BLYP predicts that MgZrPbO5 [P-1, triclinic] has a calculated band gap of 1.70 eV.

DFT-HSE06 predicts that beta-SrGeP2O8 (under uniaxial strain of -0.5% in the [010] direction) has a calculated band gap of 6.50 eV.

LC-ωPBE predicts that Ag3LiS2 [R-3m, rhombohedral] has a calculated band gap of 7.57 eV.

optB86b-vdW predicts that Zn6S2TeSe3 [P1] (-0.75% uniaxial strain along [001]) has a calculated band gap of 1.30 eV.

DFT-r2SCAN predicts that Ag4Se3 [I41/amd, tetragonal] has a calculated band gap of 0.00 eV.

DFT-PBEsol predicts that Hf4PdGa [I422, tetragonal] has a calculated band gap of 0.00 eV.

GW (G0W0 from HSE06) predicts that CuSeO3 [P-1, triclinic] (remark: not the ground state) has a calculated band gap of 4.72 eV. Experimentally, CuSeO3 (phase not stated) has a band gap of 3.9 eV.

DFT-PBEsol predicts that Ga4NPAs2 [P-42m, tetragonal] has a calculated band gap of 0.00 eV.

DD-r2SCANH predicts that Y2SSe2 [Immm, orthorhombic] (+3% isotropic strain within the (100) plane) has a calculated band gap of 2.32 eV.

rMS-RPBEl gives InGa2 [I4/mmm, tetragonal] a calculated band gap of 0.00 eV.

DFT-PBEsol predicts that Sb2S3 [Fdd2] has a calculated band gap of 0.47 eV. Experimentally, Sb2S3 (orthorhombic) has a band gap of 1.7 eV (0 K, approximate).

DFT-r2SCAN gives Ga3AlAsSb3 [P3m1] a calculated band gap of 0.00 eV.

DFT-HSE06 gives HfCu5Al4 [P4/mmm, tetragonal] a calculated band gap of 0.00 eV.

DFT-HSE06 gives SrPbCdO2Cl2 [Cm] a calculated band gap of 3.99 eV.

DFT-HSE06 predicts that MnFe2Al [Fm-3m] (remark: not the ground state) has a calculated band gap of 0.00 eV.

rev-vdW-DF2 gives δ-AuSn [P63/mmc, hexagonal] ([0001] axis strained by +1%, remaining dimensions unchanged) a calculated band gap of 0.00 eV. As measured, unstrained AuSn (B8_1, P63/mmc) has a band gap of 0 eV (a metal, no gap).